Computed values

Within DFT-r2SCAN, Sc2SiGeO7 in Cm, #8 is found to have a shortest center-to-vertex distance in the Ge coordination polyhedron of 1.732 Å and a first-shell Ge bond distance (max.) of 1.745 Å.

Within WC, V4AuCuC2 in P-6m2 is found to have a formation energy from the elements of -0.34 eV/atom.

TlKS2 in P-6m2, #187 was studied in PBEsol+D3(BJ), where its V/N equals 26.9 Å3/atom.

AlMoTi2 in Fm-3m, #225 was studied in DFT-PBEsol, where its N(E) within ~0.2 eV of EF equals 0.710 states/eV per atom, its avg. Fermi velocity vF equals 3.169 10⁵ m/s, its GH equals 45.71 GPa, its Young's modulus (Voigt–Reuss–Hill average) equals 125.2 GPa, its C11 equals 214.5 GPa and its C12 equals 132.8 GPa.

Sn2HfTe6 in P-3m1, #164 ((0001) plane strained biaxially by +1%) was studied in r2SCAN+D3(BJ), where its N(E) within ~0.2 eV of EF equals 0.256 states/eV per atom, its energy relative to the unstrained structure equals 1.634 meV per atom and its average in-plane normal stress (+ tensile, − compressive) equals 0.767 GPa.

Within SCAN+rVV10, Pd2YMg in Fm-3m, #225 (cell parameters taken from MgYAu2) is found to have a N(E) within ~0.2 eV of EF of 0.501 states/eV per atom and an avg. Fermi velocity vF of 7.315 10⁵ m/s.

B3GaN4 in P3m1 was studied in DFT (LDA), where its calculated minimum direct band gap equals 3.019 eV.

Cd2Li2BrCl5 in P1, #1 was studied in DFT-HSE06, where its calculated energy band gap equals 4.18 eV.

CdZnS2 in R3m (+3% shear strain between [0001] and [11-20]) was studied in Stillinger-Weber (force field), where its energy relative to the unstrained structure equals 1.938 meV per atom and its shear stress equals 0.929 GPa.

Within optB88-vdW, Au3Mo2Mg in P4/mmm, #123 (cell parameters taken from MgMo2Rh3) is found to have a N(E) within ~0.2 eV of EF of 0.697 states/eV per atom.

Within DFT-r2SCAN, AgScO2 in P6_3/mmc, #194 is found to have a lattice constant a of 3.213 Å, a c-axis length of 12.41 Å, a density ρ of 5.532 g/cm³, a ⟨dNN⟩ of 2.086 Å, a shortest center-to-vertex distance in the Ag coordination polyhedron of 2.074 Å and a first-shell Ag bond distance (max.) of 2.074 Å.

Within HSE06+D3(BJ), LaSI in R-3m, #166 is found to have a calculated energy band gap of 3.47 eV.

B2NP in R3m, #160 was studied in GFN1-xTB (tight binding), where its Debye temperature ΘD from the average sound velocity equals 1178 K.

BaSe in P6_3/mmc, #194 was studied in DFT-r2SCAN, where its wavenumber of the lowest-lying optical phonon at the Brillouin zone centre (negative if imaginary) equals 74.16 cm⁻¹, its κl,avg (300 K) equals 4.815 W/mK, its κL perpendicular to c at 300 K equals 4.506 W/mK, its c-axis lattice thermal conductivity at 300 K equals 5.432 W/mK and its κl,avg (300 K, no isotope scattering) equals 4.920 W/mK.

Within DFT-r2SCAN, Cu4Cs4Te3Se in Cm, #8 (under uniaxial strain of -3% in the [100] direction) is found to have an energy relative to the unstrained structure of 1.941 meV per atom and a stress along the uniaxial loading direction (positive for tension) of -0.493 GPa.

Within DFT-PBEsol, Al2Ga2InN5 in R3m, #160 (remark: doubtful) is found to have an ε∞ (isotropic average) of 5.929, a κl,avg (300 K) of 74.09 W/mK, a κL perpendicular to c at 300 K of 95.58 W/mK, a c-axis lattice thermal conductivity at 300 K of 31.10 W/mK, a κl,avg (300 K, no isotope scattering) of 79.12 W/mK and an isotropically averaged refractive index n(λ → ∞) of 2.435.

ordered Ti1.5Zr1.5Au in R32, #155 (cell parameters taken from Ti3Nb3Au2) was studied in DFT-PBEsol, where its N(E) within ~0.2 eV of EF equals 0.897 states/eV per atom.

Within HLE17, Al2In2P3Sb in Cm, #8 (cell parameters taken from In2Al2As3Sb) is found to have a calculated energy band gap of 0.72 eV.

Within DFT-PBEsol, In4S4TeSe in C2/m is found to have a calculated energy band gap of 0.00 eV.

Within DFT-PBEsol, CdLiRbO2 in C2/m, #12 ((001) plane strained biaxially by +3%) is found to have a V/N of 16.6 Å3/atom.

Within r2SCAN+rVV10, Cu2Al3 in I4/mmm, #139 (under 4 GPa pressure) is found to have a N(E) within ~0.2 eV of EF of 0.319 states/eV per atom.

Within DFT-PBEsol, Ti2Ir2NiCuAl2 in P-4m2 is found to have a C33 of 228.2 GPa, a C44 of 113.9 GPa, a Hill-averaged Poisson ratio of 0.369, an isotropic aggregate VP of 5.288 km/s, an aggregate shear-wave velocity VS of 2.408 km/s and a Debye temperature ΘD from the average sound velocity of 338.9 K.

Within PET-OMAD-S (machine-learned potential), Hf6O in P-31m (on the lattice of Ti6O) (remark: without LO-TO splitting) is found to have a highest-frequency Γ mode without LO–TO splitting of 621 cm⁻¹.

Within DFT (LDA), wurtzite CdSe in P6_3mc, #186 ((10-10) plane strained biaxially by +2%) is found to have a wavenumber of the lowest-lying optical phonon at the Brillouin zone centre (negative if imaginary) of 34.91 cm⁻¹.

Within DFT-r2SCAN, ordered Hf0.5Zr0.5N in P-3m1, #164 is found to have an electrical resistivity at 300 K of 18.1 μΩ cm.

Within DFT-HSE06, SrMgO2 in P3121 is found to have a B0 of 94 GPa.

Experiment gives WB (Cmcm) a band gap of 0 eV (β, orthorhombic Bf CrB-type, metallic, no gap). beta-WB in Cmcm, #63 was studied in r2SCAN+SOC, where its calculated energy band gap equals 0.00 eV.

SnIn2Au3 in R32, #155 was studied in DFT-r2SCAN, where its ρ × λ parallel to the c axis equals 8.369 10⁻¹⁶ Ω m².

In experiments on GaLiO2 (phase not stated), the density is 4187 kg/m³, or 4.187 g/cm³ (single crystal, orthorhombic 2mm). Within DFT-r2SCAN, GaLiO2 in I4_1/amd, #141 is found to have a density ρ of 5.209 g/cm³, a ⟨dNN⟩ of 1.971 Å, a lattice constant a of 4.034 Å, a c-axis length of 8.514 Å and a mean bond length between the Ga site and its 6 nearest neighbours of 2.001 Å.

Mg4RbP2As in P4/mmm, #123 was studied in DFT (LDA), where its formation energy from the elements equals -0.66 eV/atom.

Within DFT-HSE06, Co4LuLa3Si4 in I4mm, #107 is found to have a formation energy from the elements of -0.60 eV/atom.

Within r2SCAN+D3(BJ), InAgGeSe4 in I-4, #82 (under uniaxial strain of +1% in the [001] direction) is found to have a V/N of 26.0 Å3/atom.